the gas-phase protolysis Ga(CH3)2I + HI → Ga(CH3)I2 + CH4 | ωB97X-D3(BJ) | length of the newly formed Ga–I bond in the first product 2.46 angstrom | Mayer bond order between the newly bonded Ga and I atoms in the first product 1.13 | Ga Hirshfeld charge (first product) 0.40 e | d(H–C) of the new bond in the second product 1.10 angstrom | Mayer bond order between the newly bonded H and C atoms in the second product 1.00